First-principles data

crystal & symmetry & system & theory & result \\
\hline
YScAl$_{4}$N$_{6}$ & Cm & - & r2SCAN & unit cell dimension a 5.697 Å; b lattice parameter 9.967 Å; c-axis length 5.063 Å; crystal density 3.764 g/cm3; ⟨d$_{NN}$⟩ 1.933 Å; average distance between Sc and its 4 nearest neighbours 2.143 Å \\
VSn2PtS8 & P2 & sheet, 1 layer & PBE+D3(BJ) & unit cell dimension a 6.181 Å; b lattice parameter 7.124 Å \\
ScIn$_{3}$O$_{6}$ & R3 & - & PBE & unit cell dimension a 5.509 Å; c-axis length 14.67 Å \\
Ga2AlAs2Sb & P3m1 & - & r2SCAN & unit cell dimension a 4.125 Å; c-axis length 10.09 Å \\